Simulation summary

formula & space group & case & functional & remark & result \\
\hline
the gas-phase protolysis SiH(CH3)2(OCH3) + CH3OH → SiH(CH3)(OCH3)2 + CH4 & - & - & CCSD(T)//ωB97X-D3(BJ) & - & reaction enthalpy at 298 K -117.2 kJ/mol \\
oxygen vacancy with incorporated hydrogen near the interface between amorphous HfO$_{2}$ and the amorphous Al$_{2}$O$_{3}$ beneath it & - & 5.0 Å into the amorphous Al2O3 from interface 1 & HSE & one site in one model & net spin moment (charge state 0) 1 μB; length of the H atom's shortest bond, to Al (charge state 0) 1.697 Å; intrinsic atomic orbital (IAO) charge of the H atom (charge state 0) -0.25 e; largest Hirshfeld spin of one atom, on Al (charge state 0) 0.43 μB \\
N on O's site with added H near the interface of amorphous SiO2 on amorphous InGaZnO4 & - & 3.0 Å into the amorphous InGaZnO4 from interface 1 & r²SCAN & one site in one model; the glass itself may hold the carrier; the passivant doesn't stay bonded at the defect; includes a wider rearrangement of the stack; an unsure charge correction; the same calculation in HSE06 missed its lab check & transition level above valence band of amorphous InGaZnO4 (+6/0) 1.31 eV \\
polar orthorhombic (Pca21) Hf$_{0.5}$Zr$_{0.5}$O$_{2}$ with Ti on 12.5% of the cation sites & - & (111) film at +2% biaxial strain, one quasi-random Hf14Zr14Ti4O64 cell, uniform polarization reversal with oxygen crossing the cation planes, through Pbcm & LDA & not checked against measurements & switching barrier 136.8 meV per formula unit; energy of the reversed state relative to the start, with the dopants left in place 3.2 meV per formula unit; spontaneous polarization (half the charge switched along c) 73.5 μC/cm² \\
amorphous SiO$_{2}$ surface model (OH coverage = 4.1 nm⁻²) & - & band of the N-C stretch of CH3 bonded to N (mixed with the N-C stretch of CH2 bonded to C and N; one mode per cell) at the reacting site after the step O-H* + (O)2Hf(NEtMe)2* → (O)3Hf(NEtMe)* + HNEtMe (earlier: Hf(NEtMe)4 binds at O-H and loses NEtMe as HNEtMe, then the grafted group loses NEtMe as HNEtMe to another O-H), 1.5 nm² cell & rev-vdW-DF2 & such values missed their lab check in r2SCAN+rVV10; one small patch, and a learned potential made the glass; the product may have lower forms & harmonic wavenumber 1140 cm-1 \\
nickel monoaluminide & #221 & step kink (step edge ∥ [1$\bar{1}$1]) on the (110) surface, unreconstructed, from the vicinal (10 7 -2) surface with kinks 11.6 Å apart and terraces 8.5 Å wide, the sort of kink that has 0.5 fewer Al atoms than the crystal and its terraces would have, mean over the Ni atoms with 10 neighbours within 2.98 Å & GGA-PBEsol & - & outward displacement from the bulk site (normal to the vicinal surface) -0.12 Å; mean change in its bond lengths from the bulk -1.8 %; centre of its occupied d states (relative to the Fermi level) -1.98 eV \\
reaction Ir(C2H4)2(Cp)* → Ir(C2H4)2* + (Cp)* on Ir(211) precovered with 7.7 NH per nm² & - & 1.82 nm² cell & harmonic transition-state theory on optB88-vdW//rev-vdW-DF2 & the same calculation in rev-vdW-DF2 missed its lab check on clean surfaces' barriers; an adsorbate's ring lies on the surface, and has nearly left its metal; may be too fast, as any rise to the separated fragments isn't counted & log10 of the forward rate constant in s⁻¹ (200 °C) 11.4; log10 of the forward rate constant in s⁻¹ (300 °C) 11.7; log10 of the forward rate constant in s⁻¹ (400 °C) 12.0 \\
substitutional Si on the Se site in freestanding 1T-SnSe$_{2}$ monolayer & - & - & HSE & the same atoms are lower as another defect; such sites, shapes and spins missed their lab check & net spin moment (charge +2) 0.0 μB; distance from the Si atom to its nearest neighbour, Se (charge +2) 2.33 Å; Bader charge of the Si atom (charge +2) 0.92 e; net spin moment (charge +1) 1 μB; distance from the Si atom to its nearest neighbour, Se (charge +1) 2.33 Å; Bader charge of the Si atom (charge +1) 0.91 e \\
(32$\bar{5}$1) twin boundary of hexagonal close-packed Zr & - & - & GGA-PBEsol & the same calculation in r2SCAN missed its lab check; may depend on the cell's size & grain boundary energy 0.583 J/m² \\
amorphous In-Ga-Zn oxide (In:Ga:Zn = 1:1:2) & - & O atom (bonded to 1 In, 1 Ga and 1 Zn; 2.78 Å from the defect) at an O vacancy with one H 2.1 Å away (charge -1; as H on metal; the missing O was bonded to 2 Ga and 1 Zn; the metals nearest to the vacant site are Ga at 1.4 Å, Ga at 1.4 Å, Zn at 2.1 Å, In at 3.1 Å and Zn at 3.1 Å) & LAK on r2SCAN geometries & such values missed their lab check; a learned potential made the glass; metals trap two of the electrons, and in HSE06 such forms are almost never as stable as charge +1 & quadrupole coupling C_Q of ¹⁷O 4.86 MHz \\
Sb_6 cluster adsorbed on Ag(111) & - & lowest form found, unreacted with the surface & RPBE & the same calculation in r2SCAN+rVV10 missed its lab check; a larger cell may hold a lower, longer shape & binding energy per atom against isolated adatoms (positive if bound) 0.39 eV; energy to detach one atom as an isolated adatom 0.26 eV; binding energy per atom against free atoms (positive if bound) 2.43 eV; energy to split into adsorbed clusters of 4 and 2 atoms 0.15 eV; energy to split into adsorbed clusters of 3 and 3 atoms -0.26 eV \\
amorphous GaZnO_x (Ga/Zn = 1/5) & - & O atom (bonded to 1 Ga and 3 Zn; 2.72 Å from the defect) at an O vacancy (charge 0; the missing O was bonded to 2 Ga and 1 Zn; nearest metals Ga at 1.6 Å, Ga at 1.8 Å, Zn at 2.5 Å, Zn at 3.0 Å and Zn at 3.4 Å) & r²SCAN & not checked against measurements; a learned potential made the glass; with the core hole its sign may differ & initial-state O 1s binding-energy shift (relative to its element's mean in the defect-free film) 0.57 eV; initial-state O 1s binding-energy shift (relative to the same atom without the defect) 0.01 eV \\
surface reaction N$_{2}$O* → N$_{2}$* + O* over Ru(0001) at a chd coverage of 1.9 per nm² & - & 1.59 nm² cell, chd: 1,3-cyclohexadiene & r2SCAN+rVV10//rev-vdW-DF2 & the same calculation in rev-vdW-DF2 missed its lab check on clean surfaces' barriers; the clean surface's value is doubtful; the clean surface's cell may differ in width & energy of the transition state less that on the clean surface, both relative to the gas -0.06 eV \\
dissociation of Co(CH$_{2}$CHCH$_{2}$)(CO)$_{3}$* into Co(CO)$_{3}$* and CH$_{2}$CHCH$_{2}$* on the Co/Si-terminated CoSi(100) surface precovered with 14.1 Si atoms per nm² & - & 1.56 nm² cell & r2SCAN+rVV10//rev-vdW-DF2 & the same calculation in rev-vdW-DF2 missed its lab check on clean surfaces' barriers; the barrier may be far too high, as the path may not begin at the reactant's lowest pose; the surface itself rearranges; the energy of spin polarization is rev-vdW-DF2's; DFT didn't follow the whole path; the slab's lower magnetic state isn't used; it binds differently on the clean surface & energy of the transition state less that on the clean surface, both relative to the gas 1.28 eV \\
adsorbed N atom on CH$_{2}$CHCHCH$_{2}$-precovered Mo(110), CH$_{2}$CHCHCH$_{2}$ precoverage 1.8 × 10¹⁴ cm⁻² & - & 1.12 nm² cell & optB88-vdW//rev-vdW-DF2 & the same calculation in rev-vdW-DF2 missed its lab check on clean surfaces; the layer has a lower arrangement that the search missed & formation energy (against NH3(g) and H2(g)) -1.13 eV; change in adsorption energy from the clean surface (positive if weaker) -0.12 eV \\
reaction Si3H8* → SiH3SiH2SiH2* + H* on Si-terminated PtSi(011) (axes b < a < c) precovered with 3.8 CH2CHCH2 per nm² & - & 1.58 nm² cell & RPBE//rev-vdW-DF2 & the saddle has no imaginary mode on a rigid slab; it binds differently on the clean surface & energy of the transition state less that on the clean surface, both relative to the gas 1.03 eV \\
amorphous In-Ga oxide (In:Ga = 1:2) & - & O atom (bonded to 1 In and 3 Ga; 2.75 Å from the defect) at an O vacancy holding two H (charge +2; as one H on metal and a hydroxyl; the missing O was bonded to 1 In and 2 Ga; nearest metals Ga at 1.9 Å, In at 2.2 Å, Ga at 2.5 Å, Ga at 2.8 Å and Ga at 3.6 Å) & r²SCAN & not checked against measurements; a learned potential made the glass; without the cell's charged background, about 0.2 eV higher per unit of positive charge; with the core hole its sign may differ & initial-state O 1s binding-energy shift (relative to its element's mean in the defect-free film) 0.52 eV; initial-state O 1s binding-energy shift (relative to the same atom without the defect) -0.05 eV \\
amorphous In-Ga oxide (In:Ga = 1:5) & - & Ga atom (bonded to 4 O at 1.83 to 1.89 Å), defect-free, quenched sample 8 & HSE06 on r2SCAN geometries & such values missed their lab check; a learned potential made the glass & quadrupole coupling C_Q of ⁷¹Ga 30.1 MHz \\
gaseous FeCpEt(CO)2⁺ & - & doublet, cation of: dicarbonyl(cyclopentadienyl)(ethyl)iron & ωB97X-D3(BJ) & - & zero-point energy 4.604 eV \\
monoclinic ZrO2 & P21/c & F on O's site, on the O site with 3 Zr neighbours at a mean 2.09 Å, net spin 0 μB at charge +1 and 1 μB at charge 0 & DD-r2SCAN & - & transition level above valence band (+1/0) 5.53 eV; transition level below conduction band (+1/0) 0.48 eV \\
HfZrO4 & Pc & Sb on Hf's site, net spin 1 μB at charge -2 and 0 μB at charge -3, in a metastable form at charge -3 & r²SCAN & one charge is never the lowest (negative U); the same atoms are lower as another defect; the host also self-traps holes; such values missed their lab check & emission width at 0 K (hole capture at charge -3) 0.44 eV \\
zinc-blende carborundum & - & interstitial nitrogen, net spin 1 μB at charge 0 and 0 μB at charge -1 & r²SCAN & one charge would lose its carrier to a band; from an extrapolated curve; such values missed their lab check & relaxation energy (charge -1, from the geometry of charge 0) 0.97 eV; Huang Rhys factor (charge -1, from the geometry of charge 0) 16 \\
interstitial fluorine in an m-ZrO$_{2}$(010) stack contacted on both sides by TiN(001) electrodes, with an O excess of 5.5 nm⁻² & - & 2.4 Å inside the electrode from interface 1, 9.2×10¹³ per cm² & LAK & one site in one model; the defect moves or rebonds away from this site; not checked against measurements & formation energy at the electrode's Fermi level (against F2 molecules) 0.00 eV \\
amorphous GaZnO_x (Ga/Zn = 5/1) & - & O atom (bonded to 2 Ga; 3.73 Å from the defect) at interstitial H (charge +1; as a hydroxyl; nearest metals Ga at 2.3 Å, Zn at 2.4 Å, Zn at 2.8 Å, Ga at 3.0 Å and Ga at 3.3 Å) & LAK on r2SCAN geometries & such values missed their lab check; a learned potential made the glass & quadrupole coupling C_Q of ¹⁷O 4.23 MHz \\